Computed values

According to DFT (r2SCAN), GaH6K2Na (Fm-3m) has a formation energy of -0.22 eV/atom.
According to DFT (r2SCAN), Al4Cu3LaO12 (Im-3) has a density of 5.65 g/cm³ and a cohesive energy of 5.57 eV/atom.
According to hybrid DFT (HSE06), Cs3F9Ho2 (R3m) (remark: 4f levels left out) has a calculated band gap of 8.87 eV.
According to DFT-PBEsol, BiNSm3 (Pm-3m) has an energy to lift an f electron into the empty bands, in the Hubbard-I limit of 5.4 eV.